the reaction Al(C2H5)3F* + TiF3* → Al(C2H5)2F* + Ti(C2H5)F3* on Al-terminated γ-TiAl(110) by harmonic transition-state theory on RPBE//rev-vdW-DF2 → log10 of the backward rate constant in s⁻¹ (300 °C, per site at unit coverages) 2.0
reaction Si3H8* → SiH3SiHSiH3* + H* on Ru/Si-terminated CsCl-type RuSi(110) precovered with 1.2 dmbd per nm², 1.7 nm² cell, dmbd: 2,3-dimethylbutadiene by harmonic transition-state theory on RPBE//rev-vdW-DF2 (remark: a bond is so stretched that an adsorbate may be little more than its pieces; an adsorbed state may be short-lived; the surface itself rearranges) → log10 of the backward rate constant in s⁻¹ (300 °C, per site at unit coverages) 8.4
the reaction AlH(N(CH3)2)* → AlH* + N(CH3)2* on Mo(110) by harmonic transition-state theory on r²SCAN+rVV10//rev-vdW-DF2 (remark: the same calculation in rev-vdW-DF2 missed its lab check on barriers; the barrier may be far too high, as the path may not begin at the reactant's lowest pose) → log10 of the backward rate constant in s⁻¹ (300 °C, per site at unit coverages) 7.2
Ta(NH2)Br4* → Ta(NH)Br4* + H* on the N-terminated ε-TaN(10-11) surface by harmonic transition-state theory on RPBE//rev-vdW-DF2 (remark: only an estimate, as no saddle converged; a reactant or product has no intact minimum) → log10 of the backward rate constant in s⁻¹ (300 °C, per site at unit coverages) -4.5
decomposition of surface-bound SiSiSi to surface-bound Si2 and silicon adatom on Ir(211) by harmonic transition-state theory on RPBE//rev-vdW-DF2 (remark: the barrier may be too low, as DFT didn't follow the whole path) → log10 of the backward rate constant in s⁻¹ (300 °C, per site at unit coverages) 12.6
formation of SiH3SiH2SiH2* and an adsorbed hydrogen atom from Si3H8* on silicon-terminated C49-type TiSi2(021) (Miller indices for a < c < b) by harmonic transition-state theory on RPBE//rev-vdW-DF2 (remark: the barrier may be too low, as DFT didn't follow the whole path) → log10 of the backward rate constant in s⁻¹ (300 °C, per site at unit coverages) 5.8, log10 of the reaction probability per collision from the gas (300 °C) -9.1
H transfer from adsorbed cyclo[CH2CH2CH2CH2CH2CH2CH2CH2] to the Si-terminated IrSi(011) surface (indexed with b < a < c) to form adsorbed cyclo[CH2CH2CH2CH2CH2CH2CH2CH] by harmonic transition-state theory on RPBE//rev-vdW-DF2 → log10 of the backward rate constant in s⁻¹ (300 °C, per site at unit coverages) 2.6, log10 of the reaction probability per collision from the gas (300 °C) -16.0
decomposition of adsorbed SiH2N(C(CH3)(NCH3))(CH3) to adsorbed SiHN(C(CH3)(NCH3))(CH3) and adsorbed H over Rh(111) by harmonic transition-state theory on optB88-vdW//rev-vdW-DF2 (remark: the same calculation in rev-vdW-DF2 missed its lab check on barriers; no saddle was found on the path; a reactant or product has no intact minimum) → log10 of the backward rate constant in s⁻¹ (300 °C, per site at unit coverages) 11.2
the reaction SiCl3I* → SiCl3* + I* on Si-terminated HfSi(210) (axes b < c < a) by harmonic transition-state theory on r²SCAN+rVV10//rev-vdW-DF2 (remark: the same calculation in rev-vdW-DF2 missed its lab check on barriers; the barrier may be too low, as DFT didn't follow the whole path; it probably has a faster way to split) → log10 of the backward rate constant in s⁻¹ (300 °C, per site at unit coverages) 3.0, log10 of the reaction probability per collision from the gas (300 °C) 0.0
MoO2Br2* + H* → MoO2Br* + HBr* on Si-terminated tetragonal MoSi2(112) by harmonic transition-state theory on RPBE//rev-vdW-DF2 (remark: the surface itself rearranges) → log10 of the backward rate constant in s⁻¹ (300 °C, per site at unit coverages) 6.5
the reaction Al(CH3)3F* → Al(CH3)2F* + CH3* on Al/Ir-terminated IrAl(110) by harmonic transition-state theory on rev-vdW-DF2 (remark: this method missed its lab check on barriers; no saddle was found on the path) → log10 of the backward rate constant in s⁻¹ (300 °C, per site at unit coverages) 7.5
decomposition of adsorbed WO(C2H4)Cl3 to adsorbed WOCl3 and adsorbed C2H4 on the W(110) surface by harmonic transition-state theory on rev-vdW-DF2 (remark: this method missed its lab check on barriers; the barrier may be far too high, as the path may not begin at the reactant's lowest pose; only an estimate, as no saddle converged) → log10 of the backward rate constant in s⁻¹ (300 °C, per site at unit coverages) -4.3
the reaction Co(tmeda)* → Co(CH3N(CH2)CH2CH2N(CH3)CH3)* + H* on Al/Co-terminated CoAl(110), tmeda: tetramethylethylenediamine by harmonic transition-state theory on RPBE//rev-vdW-DF2 (remark: the program warned about an electronic state) → log10 of the backward rate constant in s⁻¹ (300 °C, per site at unit coverages) 6.1
Al(C2H5)2* + RuCl4* → Al(C2H5)2Cl* + RuCl3* on RuAl(100) (Al termination) by harmonic transition-state theory on rev-vdW-DF2 (remark: this method missed its lab check on barriers; a bond is so stretched that an adsorbate may be little more than its pieces) → log10 of the backward rate constant in s⁻¹ (300 °C, per site at unit coverages) 4.2
reaction CuI* + H* → Cu* + HI* on Al-terminated θ-CuAl2(001) by harmonic transition-state theory on RPBE//rev-vdW-DF2 (remark: the surface itself rearranges; a lower path, on which other bonds change too, may exist; only an estimate, as no saddle converged) → log10 of the backward rate constant in s⁻¹ (300 °C, per site at unit coverages) 12.5
dissociation of adsorbed CH3CH2CH into adsorbed CH3CH2C and an adsorbed H atom on Si-terminated PtSi(011) (axes b < a < c) by harmonic transition-state theory on rev-vdW-DF2 (remark: this method missed its lab check on barriers; the surface itself rearranges) → log10 of the backward rate constant in s⁻¹ (300 °C, per site at unit coverages) 3.0